Simulation summary

(100)-oriented K3BaNb2Mo2O12 surface [Fdd2] | GGA-PBEsol | surface energy γ: 0.97 J/m2